DFT results

* HfZrZn2Ga4 (I4/mmm), +1% biaxial strain in the (110) plane, other dimensions held: rMS-RPBEl density of electronic states g(E) within roughly 0.2 eV on either side of the Fermi level 0.273 states/eV per atom
* D03 Fe$_{3}$Al: PBEsol density of electronic states g(E) within roughly 0.2 eV on either side of the Fermi level 0.889 states/eV per atom, Fermi velocity averaged over the Fermi surface 2.394 10⁵ m/s, spin polarization ratio near the Fermi energy -36.14 %, maximum site-projected spin moment 2.307 μB, spin-orbit-induced magnetic anisotropy energy (positive for an easy axis) 0.000 meV atom⁻¹, E$_{MCA}$/V (easy axis positive) 0.000 MJ/m³ [experiment: ordered moment = 2.2 μB (for Fe, Fe site with eight Fe neighbours), magnetic anisotropy constant = -0.019 MJ/m³ (Fe3Al-type ordered, 80 K, K1, annealed, ordered)]
* Sc$_{3}$TaCo$_{4}$ (P4/mmm), +2% biaxial strain in the (001) plane: OFR2 density of electronic states g(E) within roughly 0.2 eV on either side of the Fermi level 0.967 states/eV per atom
* Mo$_{5}$Cr (C2/m), +0.5% uniaxial strain along [010]: PBEsol density of electronic states g(E) within roughly 0.2 eV on either side of the Fermi level 0.655 states/eV per atom, total energy per atom referenced to zero strain 0.445 meV atom⁻¹, σ (uniaxial, tension positive) 2.004 GPa
* Ta$_{2}$W$_{3}$ (R$\bar{3}$m), -1.5% uniaxial strain along [0001]: LAK density of electronic states g(E) within roughly 0.2 eV on either side of the Fermi level 0.549 states/eV per atom
* LaBi (P4/mmm), at 1.5 GPa: HSE06 density of electronic states g(E) within roughly 0.2 eV on either side of the Fermi level 0.461 states/eV per atom
* SnTiS$_{2}$Se$_{2}$ (P$\bar{1}$): rev-vdW-DF2 (remark: doubtful: it relaxed to a cell whose proportions differ from the given one's by over 8%) density of electronic states g(E) within roughly 0.2 eV on either side of the Fermi level 0.327 states/eV per atom
* Ca3PdGa3Ge2 (P-62m), +2% biaxial strain in the (0001) plane: LDA density of electronic states g(E) within roughly 0.2 eV on either side of the Fermi level 0.321 states/eV per atom